First-principles data

## amorphous Al2O3 with 7.2×10¹⁴ OH/cm², reaction [C5H7O2]* + Hf(NMe2)4 → NMe2* + [C5H7O2]Hf(NMe2)3* (Hf(NMe2)4 = tetrakis(dimethylamido)hafnium) at a full inhibitor layer of acetylacetone (enol) (bound by Hacac + OH* → C5H7O2* + H2O; 3.6 per nm²), 1.11 nm² slab cell, gas phase at 10 Pa
transition-state theory on r2SCAN+rVV10 results
remark: not checked against measurements; from a constrained structure, not a true saddle; one patch of a glass that a learned potential made; the slab has a lower form; the top may be a constrained point on the way into the layer; with estimated vibrations
log10 of the rate constant of the reaction from the adsorbed state in s⁻¹ (250 °C): -9.1

## bare Co(0001) surface, reaction Hf(NMe2)4 → C8H23HfN4* + H* (by C-H scission; Hf(NMe2)4 = tetrakis(dimethylamido)hafnium) at a full inhibitor layer of butylphosphonic acid (bound by BuPO3H2 → PC4H10O3* + ½ H2; 5.4 per nm²), less one molecule per cell,, 1.47 nm² slab cell, gas phase at 10 Pa
transition-state theory on rev-vdW-DF2//r2SCAN+rVV10 results
remark: not checked against measurements; from a constrained structure, not a true saddle; with estimated vibrations
log10 of the rate constant of the reaction from the adsorbed state in s⁻¹ (250 °C): -33.0

## TiN (100), bare, reaction Ru(tmm)(CO)3 → Ru(tmm)(CO)2* + CO* (Ru(tmm)(CO)3 = tricarbonyl(trimethylenemethane)ruthenium) at a full inhibitor layer of CF3C2H4SH (bound by CF3C2H4SH → C3H4SF3* + ½ H2; 5.6 per nm²), 1.78 nm² slab cell, gas phase at 10 Pa
transition-state theory on rev-vdW-DF2//r2SCAN+rVV10 results
remark: not checked against measurements; from a constrained structure, not a true saddle; with estimated vibrations
log10 of the rate constant of the reaction from the adsorbed state in s⁻¹ (250 °C): -73.0

## wurtzite-structure (B4) CoO(0001) with 5.7 bridging OH per nm², standing in for the native oxide of cobalt, reaction O-H* + Hf(NMe2)4 → O-Hf(NMe2)3* + HNMe2 (Hf(NMe2)4 = tetrakis(dimethylamido)hafnium) at a full inhibitor layer of ethanol (bound by EtOH + OH* → C2H5O* + H2O; 5.7 per nm²), less one molecule per cell,, 1.40 nm² slab cell, gas phase at 10 Pa
transition-state theory on optB88-vdW//r2SCAN+rVV10 results
remark: not checked against measurements; this method nearly closes the oxide's gap; with estimated vibrations
log10 of the rate constant of the reaction from the adsorbed state in s⁻¹ (250 °C): -6.1